compound & case & functional & remark & smallest bond length d(N–H) [Å] & longest N–H bond length [Å] & length of the N–Si bond [Å] & N(surface)-Si(adsorbate) bond distance [Å] & r(H···N) as hydrogen-bond donor [Å] \\
\hline
β-Si3N4(0001) with 6.0 NH2 and 6.0 NH per nm² & surface N atom (bonded to 2 H and Si, and to Si of the adsorbate; donating an H bond to N; level with the adsorbate-free surface's top heavy atom) beside intact adsorbed SiF2, coverage 0.67 per nm² & r²SCAN+rVV10 & at best metastable, as a reacted form is lower & 1.02 & 1.03 & 1.80 & 1.97 & 1.96 \\